DFT results

Formula	Symmetry	System	Theory	Remark	Result
Sc2HfRh9	P4/mmm	Lu incorporated on the Sc sublattice, substituted fraction x = 1/8	HISS	-	density of states within about 0.4 eV of the Fermi level 0.549 states/eV per atom
CaZn3Al(100) surface	I4mm	6.2 Å slab	HSEsol	-	density of states within about 0.2 eV of the Fermi level 0.489 states/eV per atom
Ba3Ti2PbO9	P-3m1	neutral Pb-on-Ti antisite, 30-atom cell, from the pure elements	r2SCAN+rVV10	-	formation energy 7.9 eV
Ta3VCr2Co2	I4mm	-	r2SCAN meta-GGA	-	volume 14 Å³ per atom
Zr3MoC2N2	P1	neutral Zr-on-Mo antisite, periodic cell with 32 atoms	r2SCAN meta-GGA	-	density of states within about 0.4 eV of the Fermi level 0.272 states/eV per atom
YScO4(010) surface	Cm	3.5 Å slab	GGA-PBEsol	-	ionization potential 4.9 eV
Rb4CdCl6	R-3c	K incorporated on the Rb sublattice (8-fold site), substituted fraction x = 1/16	HSE06 hybrid DFT	-	substitution energy 0.1 eV
Rh2CuAl	Fm-3m	-	GGA-PBEsol	-	density of states within about 0.2 eV of the Fermi level 0.999 states/eV per atom; mean Fermi velocity 3.409 10⁵ m/s
ordered Sr0.5Ca0.5F	R-3m	-	HISS	-	elastic constant C44 25.03 GPa; Poisson's ratio (Hill average) 0.284
V2MoGe6	C222	(001) surface, 13.2 Å film	r2SCAN meta-GGA	doubtful	work function 4.4 eV
ErH3O3(0001) surface	P6_3/m	3.5 Å slab	HSE06 hybrid DFT	not the ground state	largest spin moment on one atom 2.961 μB
CsGeBrI2	P1	neutral I-on-Ge antisite, 30-atom cell, from the pure elements	HSE06 hybrid DFT	doubtful: it includes the strain energy of another functional's geometry	formation energy 2.2 eV
Pd6CuGa5	P2/m	-	HSE06 hybrid DFT	doubtful: it includes the strain energy of another functional's geometry	formation energy -0.7 eV per atom
La8GeTe4S3	R-3m	neutral S vacancy, 32-atom cell, from the pure elements	GGA-PBEsol	-	formation energy 5.2 eV
Co5Pd3	P3m1	(11-20) surface, 5.2 Å film	r2SCAN meta-GGA	-	density of states within about 0.2 eV of the Fermi level 0.773 states/eV per atom; spin polarisation near the Fermi level -52.97 %; largest spin moment on one atom 2.191 μB
LaRhNiSnSb	Cmme	-	r2SCAN meta-GGA	-	density of states within about 0.4 eV of the Fermi level 0.559 states/eV per atom
AgZnInTe3(010) surface	Cm	4.5 Å slab	HSE06 hybrid DFT	-	calculated band gap 2.3 eV
NiCuC4N4	-	neutral C-on-N antisite in a sheet, periodic cell with 20 atoms	GGA-PBEsol	-	ionization potential 6.1 eV
CaSnO3	R-3	Ti substituting for Sn, 1 in 8	r2SCAN meta-GGA	-	substitution energy -4.3 eV
SrS3(100) surface	P-42_1m	16.6 Å slab	GGA-PBEsol	-	calculated band gap 1.2 eV
Fr2Ni3S4	Fmmm	neutral Ni vacancy (site 1 of 2), supercell size: 36 atoms, reference: pure elements	GGA-PBEsol	-	formation energy 2.2 eV
Ba3IrO6	C2/m	-	r2SCAN meta-GGA	-	formation energy -2.2 eV per atom
TbAl2	I4_1/amd	-	GGA-PBEsol	-	density of states within about 0.4 eV of the Fermi level 2.385 states/eV per atom; spin polarisation near the Fermi level -78.18 %; largest spin moment on one atom 5.854 μB
Zr4IrPt	P4/mcc	-	HSE06 hybrid DFT	doubtful: it includes the strain energy of another functional's geometry	formation energy -0.8 eV per atom
Zr5Zn4Ga	P4/mmm	-	SG4	-	calculated band gap 0.0 eV
BiF3(001) surface	Cmcm	10.9 Å slab	r2SCAN+D4+SOC	-	electron affinity 4.2 eV
Sc6As5Se(010) surface	C2/m	17.2 Å slab	GGA-PBEsol	-	work function 4.0 eV
Fe4CoPt3	C2/m	Ag substituting for Pt (next to 4 Co and 8 Fe), 1 in 12	GGA-PBEsol	-	substitution energy 1.4 eV
Y6C3BrCl5	Cm	-	rev-vdW-DF2	-	formation energy -1.7 eV per atom
ordered Hf2.5Zr0.5CP	Amm2	-	r2SCAN meta-GGA	-	mean distance from Hf to its 2 nearest neighbours 2.285 Å
Tb2BiO2(101) surface	I4/mmm	7.4 Å slab	GGA-PBEsol	-	density of states within about 0.2 eV of the Fermi level 2.686 states/eV per atom; spin polarisation near the Fermi level -95.59 %; largest spin moment on one atom 5.770 μB
MgCoCuO3	Pmn2_1	-	PET-OMat-S (machine-learned potential)	-	shear modulus (Hill average) 47.89 GPa; Young's modulus (Hill average) 113.6 GPa; highest zone-centre vibration of the computed cell 518.4 cm⁻¹; Poisson's ratio (Hill average) 0.186; longitudinal speed of sound in a polycrystal 4.821 km/s; transverse speed of sound in a polycrystal 2.994 km/s